Calculations on Cd<sub>2</sub>Au<sub>2</sub>O<sub>7</sub> (space group Fd-3m) with r2SCAN yield a theoretical density of 9.06 g/cc, an E<sub>hull</sub> (compound itself excluded from the hull) of 141 meV per atom and a cohesive energy of 3.09 eV/atom.

With r2SCAN+U, we obtain for Au2Cr3O12 (space group I41/a) a theoretical density of 2.73 g/cc and an E<sub>hull</sub> (compound itself excluded from the hull) of 120 meV per atom.

Calculations on La2Ti2Sn2C (space group I4/mmm) with r2SCAN yield a theoretical density of 6.38 g/cc, an E<sub>hull</sub> (compound itself excluded from the hull) of 83 meV per atom, a cohesive energy of 5.27 eV/atom and a density of states at the Fermi level of 0.43 per eV per atom.

Calculations on Mg7Zn8AlOF31 (space group Cmm2) with r2SCAN+rVV10 yield a theoretical density of 4.18 g/cc, an E<sub>hull</sub> (compound itself excluded from the hull) of 33 meV per atom and a cohesive energy of 4.46 eV/atom.